Simulation summary

## Rh7Pt3 in C2/m, No. 12
DFT-r2SCAN results
L* (CIELAB colour): 92
a* coordinate in CIELAB color space: 0.00
CIELAB b*: 3
C*_ab: 3

## La3Ir2Ga3 in C2/m
DFT-r2SCAN results
L* (CIELAB colour): 78
a* coordinate in CIELAB color space: 0.00
CIELAB b*: 3
C*_ab: 3

## NdGa6 in P4/nbm
DFT-r2SCAN results
L* (CIELAB colour): 83
a* coordinate in CIELAB color space: 2
CIELAB b*: -1
C*_ab: 2

## RhPt2Zn8 in Immm, No. 71
DFT-r2SCAN results
L* (CIELAB colour): 79
a* coordinate in CIELAB color space: 0.00
CIELAB b*: 7
C*_ab: 7

## LaNiSn in C2/m, No. 12
DFT-r2SCAN results
L* (CIELAB colour): 74
a* coordinate in CIELAB color space: -1
CIELAB b*: 3
C*_ab: 4

## Rh4SiSb3 in Pm
DFT-r2SCAN results
L* (CIELAB colour): 77
a* coordinate in CIELAB color space: -1
CIELAB b*: 4
C*_ab: 4

## Y3CuAl2 in P4/mmm, No. 123
DFT-r2SCAN results
L* (CIELAB colour): 80
a* coordinate in CIELAB color space: -4
CIELAB b*: 0.00
C*_ab: 4

## La2ScIn in P4/mmm, No. 123
DFT-r2SCAN results
L* (CIELAB colour): 81
a* coordinate in CIELAB color space: 4
CIELAB b*: 1
C*_ab: 5

## YPdGa in Pnma
DFT-r2SCAN results
L* (CIELAB colour): 77
a* coordinate in CIELAB color space: 5
CIELAB b*: 12
C*_ab: 13

## MgNi5Ga4 in P4/mmm
DFT-r2SCAN results
L* (CIELAB colour): 72
a* coordinate in CIELAB color space: -6
CIELAB b*: 2
C*_ab: 6

## Ca2Ru3RhSi4 in P-4m2, No. 115
DFT-r2SCAN results
L* (CIELAB colour): 74
a* coordinate in CIELAB color space: -2
CIELAB b*: 4
C*_ab: 5

## YPd2Au4 in I4/mmm
DFT-r2SCAN results
L* (CIELAB colour): 78
a* coordinate in CIELAB color space: 2
CIELAB b*: 1
C*_ab: 2

## nickel carbide in R-3c, No. 167
DFT-r2SCAN results
L* (CIELAB colour): 75
a* coordinate in CIELAB color space: 2
CIELAB b*: 6
C*_ab: 6

## Sc2NiPd in Fm-3m
DFT-r2SCAN results
L* (CIELAB colour): 70
a* coordinate in CIELAB color space: 6
CIELAB b*: 12
C*_ab: 13

## Cu2ZrGe in Cmcm, No. 63
DFT-r2SCAN results
L* (CIELAB colour): 78
a* coordinate in CIELAB color space: -1
CIELAB b*: 3
C*_ab: 4

## AuGe2 in Pnnm, No. 58
DFT-r2SCAN results
L* (CIELAB colour): 82
a* coordinate in CIELAB color space: 1
CIELAB b*: -5
C*_ab: 5